DFT results

* bare W(110) surface, recoil ejection of W from the surface, kick along the outward normal to the W atom, which has 10 W-W bonds to the surface and is outermost, 0.85 nm² cell at 0 K: PBEsol on r2SCAN geometries (remark: the same calculation in r2SCAN missed its lab check on differences between elements' cohesive energies; the free atom's calculated spin isn't the real one's) single-point removal energy of neutral W with no geometry optimization 11.37 eV
* gas-phase dissociative ionization e⁻ + Ru(OMe) → Ru⁺ + OCH3 + 2 e⁻: PBE0-D3(BJ)//ωB97X-D3(BJ) (remark: not checked against measurements; an atom's spin-orbit lowering may be too small) thermochemical onset at 0 K 9.94 eV